Calculated properties

compound & case & theory & remark & result \\
\hline
AlN(10-10)-supported Bi_4 cluster (bare support) & lowest-energy 3D or upright configuration & r²SCAN+rVV10 & - & shortest Bi-Bi internuclear distance in the cluster 2.91 Å; minimum distance to surface N atoms 2.25 Å; net Bader charge of the cluster -0.22 e; net spin magnetisation of the cluster by Hirshfeld partitioning 0.0 μB; binding energy of the cluster to the surface, relative to the free cluster in the same frozen geometry (positive if bound) 4.90 eV \\
a 6-atom Bi cluster on Si(100)-(2×1), with one H on each dimer atom & lowest heaped or upright form & r²SCAN+rVV10 & - & shortest Bi-Bi internuclear distance in the cluster 2.99 Å; minimum distance to surface H atoms 2.81 Å; net Bader charge of the cluster 0.18 e; net spin magnetisation of the cluster by Hirshfeld partitioning 0.0 μB; binding energy of the cluster to the surface, relative to the free cluster in the same frozen geometry (positive if bound) 0.93 eV \\
adsorbed bismuth cluster of 5 atoms on clean α-Al2O3(0001) & lowest-energy 3D or upright configuration & r²SCAN+rVV10 & - & shortest Bi-Bi internuclear distance in the cluster 2.97 Å; minimum distance to surface O atoms 2.30 Å; net Bader charge of the cluster 0.14 e; net spin magnetisation of the cluster by Hirshfeld partitioning 1.0 μB; binding energy of the cluster to the surface, relative to the free cluster in the same frozen geometry (positive if bound) 2.46 eV \\
Bi_4 cluster adsorbed on W(110) & most stable isomer lying flat on the surface & r²SCAN+rVV10 & - & shortest Bi-Bi internuclear distance in the cluster 3.24 Å; minimum distance to surface W atoms 2.76 Å; net Bader charge of the cluster -0.48 e; net spin magnetisation of the cluster by Hirshfeld partitioning 0.0 μB; binding energy of the cluster to the surface, relative to the free cluster in the same frozen geometry (positive if bound) 13.16 eV \\
a 5-atom Bi cluster on monolayer h-BN & lowest flat-lying form & r²SCAN+rVV10 & the program warned about an electronic state & shortest Bi-Bi internuclear distance in the cluster 2.83 Å; minimum distance to surface N atoms 3.66 Å; net Bader charge of the cluster 0.09 e; net spin magnetisation of the cluster by Hirshfeld partitioning 0.9 μB; binding energy of the cluster to the surface, relative to the free cluster in the same frozen geometry (positive if bound) 0.84 eV \\
a 5-atom Bi cluster on Mo(110) & lowest flat-lying form & r²SCAN+rVV10 & - & shortest Bi-Bi internuclear distance in the cluster 3.24 Å; minimum distance to surface Mo atoms 2.74 Å; net Bader charge of the cluster -0.87 e; net spin magnetisation of the cluster by Hirshfeld partitioning 0.0 μB; binding energy of the cluster to the surface, relative to the free cluster in the same frozen geometry (positive if bound) 16.42 eV \\
Bi_2 cluster adsorbed on Ti(0001) & most stable isomer lying flat on the surface & DFT (PBEsol) & the program warned about an electronic state; the slab's magnetism may be an artefact & shortest Bi-Bi internuclear distance in the cluster 3.28 Å; minimum distance to surface Ti atoms 2.72 Å; net spin magnetisation of the cluster by Hirshfeld partitioning 0.0 μB; binding energy of the cluster to the surface, relative to the free cluster in the same frozen geometry (positive if bound) 7.27 eV \\
Bi6 cluster adsorbed on monolayer WSe2 & most stable isomer lying flat on the surface & r²SCAN+rVV10 & the program warned about an electronic state & shortest Bi-Bi internuclear distance in the cluster 2.85 Å; minimum distance to surface Se atoms 3.56 Å; net Bader charge of the cluster 0.28 e; net spin magnetisation of the cluster by Hirshfeld partitioning 0.1 μB; binding energy of the cluster to the surface, relative to the free cluster in the same frozen geometry (positive if bound) 1.38 eV \\
Bi_n (n = 6) on O-precovered Ru(0001) (¼ ML O in hcp hollows, 2×2 periodicity) & lowest-energy 3D or upright configuration & r²SCAN+rVV10 & the slab's magnetism may be an artefact & shortest Bi-Bi internuclear distance in the cluster 3.17 Å; minimum distance to surface O atoms 2.70 Å; net Bader charge of the cluster 1.50 e; net spin magnetisation of the cluster by Hirshfeld partitioning 0.0 μB; binding energy of the cluster to the surface, relative to the free cluster in the same frozen geometry (positive if bound) 11.69 eV \\
a 3-atom Bi cluster on bare θ-TaN(0001), ending in Ta & lowest flat-lying form & DFT (PBEsol) & - & shortest Bi-Bi internuclear distance in the cluster 3.38 Å; minimum distance to surface Ta atoms 2.87 Å; net Bader charge of the cluster -0.88 e; net spin magnetisation of the cluster by Hirshfeld partitioning 0.0 μB; binding energy of the cluster to the surface, relative to the free cluster in the same frozen geometry (positive if bound) 11.65 eV \\
Bi6 cluster adsorbed on monolayer MoS2 & lowest-energy 3D or upright configuration & r²SCAN+rVV10 & - & shortest Bi-Bi internuclear distance in the cluster 3.01 Å; minimum distance to surface S atoms 3.60 Å; net Bader charge of the cluster 0.29 e; net spin magnetisation of the cluster by Hirshfeld partitioning 0.0 μB; binding energy of the cluster to the surface, relative to the free cluster in the same frozen geometry (positive if bound) 1.06 eV \\
Bi_4 cluster on the clean m-HfO2(-111) surface & most stable isomer lying flat on the surface & r²SCAN+rVV10 & - & shortest Bi-Bi internuclear distance in the cluster 2.90 Å; minimum distance to surface O atoms 2.20 Å; net Bader charge of the cluster 0.22 e; net spin magnetisation of the cluster by Hirshfeld partitioning 0.0 μB; binding energy of the cluster to the surface, relative to the free cluster in the same frozen geometry (positive if bound) 2.17 eV \\